First-principles data

## Zr2HfCaBa2O9 (space group Amm2, no. 38)
DFT-PBE results
remark: doubtful: the cell and its end members may not have kept one structure
energy of mixing from Ba2CaHf3O9 and Ba2CaZr3O9 in the Amm2 structure: -0.437 meV/atom